At the r²SCAN+rVV10 level, Cr(110) on ZrCoBi(110) (remark: this method failed a lab check: work of separation) shows a work of separation (WoS) of 3.41 J m-2.
According to r²SCAN with HSE06 band edges, GaN(101̄0) with a LaZn₄ overlayer (remark: this method failed its lab check) has a Schottky barrier to the conduction band of 1.20 eV and a Schottky barrier to the valence band of 1.95 eV.
According to DFT (r2SCAN), aluminum contact on silicon, Al(001)/Si(001), with gallium replacing silicon at the interface (0.42×10¹⁴ per cm²) (remark: another sort of site lies lower; an idealized interface; this method failed its lab check) has a dopant-induced shift of the electron Schottky barrier of 0.00 eV.
At the r²SCAN+rVV10 level, Ni(001)/ScN(001) (remark: this method failed its lab check) shows an interfacial cleavage energy of 2.12 J m-2, a metal–substrate work of adhesion W_a (not exceeding 2σ_metal) of 2.12 J m-2 and a Young–Dupré contact angle of 106 °.
At the r²SCAN+rVV10 with HSE06 band edges level, Na(110)/Sr-terminated SrZrO₃(101) shows a Schottky barrier to the conduction band of 1.32 eV.
According to HSE06 + SOC, Zn0.1875Cd0.8125S/Al0.4375Ga0.5625P0.875Sb0.125 on Ge(110) (remark: this method failed a lab check: barrier for electrons) has a conduction band discontinuity ΔE_c (positive if higher in Al₀.₄₃₇₅Ga₀.₅₆₂₅P₀.₈₇₅Sb₀.₁₂₅) of 0.668 eV.
At the r²SCAN+rVV10 level, Tl(0001)/CaWO₄(112) (remark: this method failed a lab check: a work of adhesion's change between two substrates) shows an interfacial cleavage energy of 0.38 J m-2, a metal–substrate work of adhesion W_a (not exceeding 2σ_metal) of 0.38 J m-2 and a Young–Dupré contact angle of 101 °.
According to r²SCAN+rVV10 with HSE06 band edges, the RuSb₂(110)/CdZnTe₂(100) [zincblende (110)] interface has a valence band discontinuity ΔE_v (positive if higher in RuSb₂) of 0.00 eV and a conduction band discontinuity ΔE_c (positive if higher in RuSb₂) of -1.01 eV.
At the dielectric-dependent PBE0 level, Si₂Ta₂O₉ in contact with 4H-SiC (remark: a learned potential made the glass) shows a calculated forbidden gap width of the dielectric of 6.757 eV.
At the hybrid DFT (HSE06) level, As in place of Si at the interface of TaSi2(10-10) on Si(001) (1.12×10¹⁴ per cm²) (remark: the contact is strongly strained; an idealized interface; the same calculation in r2SCAN failed its lab check) shows a ΔE vs. main interface site (Si site, Si interior) of 0.91 eV, an E_rel (substitutional, Si atomic layer 3, main interface site = 0) of 0.41 eV, a relative energy when substituting for Si in the first TaSi₂ atomic layer (main interface site = 0) of 0.00 eV and an energy for Si-site substitution in the TaSi₂ interior with respect to the main interfacial site of 0.99 eV.
At the r²SCAN+rVV10 level, Ta₅N₆(0001) on Sb(0001) shows a work of separation (WoS) of 1.76 J m-2, a shortest nearest-neighbor distance across the interface of 2.87 angstrom and a Φ(Ta₅N₆) − Φ(Sb) of -0.27 eV.
At the a dielectric-dependent hybrid + SOC level, Sr₀.₅Pb₀.₅HfO₃/BiYO₃ grown on La₀.₅Y₀.₅LuO₃(001) shows a valence band discontinuity ΔE_v (positive if higher in Sr₀.₅Pb₀.₅HfO₃) of -0.281 eV, a calculated E_g(Sr₀.₅Pb₀.₅HfO₃) of 4.333 eV and a calculated E_g(BiYO₃) of 3.598 eV.